formula	symmetry	case	method	remark	surface energy [J/m²]
TaRuCo (10-10) surface	P63/mmc, No. 194	10.9 Å film	DFT-r2SCAN	-	2.59
Au2AgSn4 (10-11) surface	R-3m, No. 166	11.6 Å film	r2SCAN-L	doubtful: it includes the strain energy of another functional's geometry	0.45
GaSn2Sb (110) surface	I-42d, No. 122	11.2 Å film	DFT-PBEsol	-	0.60
Na2CdSnS4 (100) surface	I-4, No. 82	9.7 Å film	DFT-PBEsol	-	0.36
AlB2-type BaGa2	P6/mmm	(11-20) surface, 13.1 Å film	vdW-DF-cx	doubtful: it includes the strain energy of another functional's geometry	1.02
YAlN2 (100) surface	Pna21, No. 33	11.9 Å film	optB88-vdW	doubtful: it includes the strain energy of another functional's geometry	1.70
Cd5SSeTe3	R3m	(11-20) surface, 8.9 Å film	DFT-r2SCAN	-	0.25
VO (100) surface	P4/nmm, No. 129	7.0 Å film	WC	doubtful: it includes the strain energy of another functional's geometry	1.43
AgAuCuSn	P3m1	(11-20) surface, 8.4 Å film	r2SCAN+D3(BJ)	doubtful: it includes the strain energy of another functional's geometry	1.06
Ti2Ru3Sb2 (11-20) surface	R3m, No. 160	8.7 Å film	r2SCAN+SOC	doubtful: it includes the strain energy of another functional's geometry	1.80
MgZrN2	I41/amd	(101) surface, 16.0 Å film	DFT (LDA)	-	1.80
Ag2HgSiSe3Te (010) surface	Cm, No. 8	12.5 Å film	DFT-PBEsol	-	0.30
MgAg2GeS4 (100) surface	I-4, No. 82	11.3 Å film	PET-OMat-S (machine-learned potential)	-	0.49
NpPd2Ge2 (100) surface	I4/mmm, No. 139	4.1 Å film	HISS	doubtful: it includes the strain energy of another functional's geometry	1.27
ZrPS (100) surface	P4/nmm, No. 129	8.9 Å film	MACE-MPA-0 (machine-learned potential)	-	0.94
GaAl2As3 (100) surface	Pmn21, No. 31	6.0 Å film	DFT-PBEsol	-	0.82
NbPd3Zn2 (110) surface	P4/mmm, No. 123	6.0 Å film	DFT-r2SCAN	-	1.78
ScHfN2	R-3m	(11-20) surface, 4.8 Å film	HSE12s	doubtful: it includes the strain energy of another functional's geometry	3.34
MnNiSn	P63/mmc	(11-20) surface, 8.6 Å film	rMS-RPBEl	doubtful: it includes the strain energy of another functional's geometry	1.15
MgIn8 (001) surface	I4/mmm, No. 139	9.8 Å film	BEEF-vdW	doubtful	0.34
CoPt2Cu2 (11-20) surface	R3m, No. 160	8.0 Å film	DFT-r2SCAN	-	1.97
MnCuGa (10-10) surface	P-62m, No. 189	14.1 Å film	DFT-r2SCAN	-	1.34
TiMnO4 (100) surface	I-4m2, No. 119	7.4 Å film	SevenNet-l3i5 (machine-learned potential)	-	0.61
PdCrO4 (110) surface	I41md, No. 109	4.5 Å film	DFT-r2SCAN	doubtful	0.63
SrTa2O6 (11-20) surface	P-31m, No. 162	5.3 Å film	DFT-PBEsol	-	0.78
NbRu3Ge2 (101) surface	P4/mmm, No. 123	8.6 Å film	DFT-r2SCAN	-	2.02
Ir7Rh3 (010) surface	C2/m, No. 12	5.7 Å film	DFT-PBEsol	-	3.19
In2Al3PAs4	Cm	(010) surface, 8.2 Å film	MACE-MPA-0 (machine-learned potential)	-	0.55
Ga2PAs (010) surface	P21/m, No. 11	13.7 Å film	DFT-r2SCAN	-	0.85
Ag2GeS3	Imm2	(100) surface, 3.8 Å film	DFT-PBEsol	-	0.25
SrPt2In3 (110) surface	Cmcm, No. 63	13.5 Å film	DFT-r2SCAN	-	0.88
La4YGa5 (101) surface	P4/mmm, No. 123	10.8 Å film	DFT (LDA)	doubtful: it includes the strain energy of another functional's geometry	1.26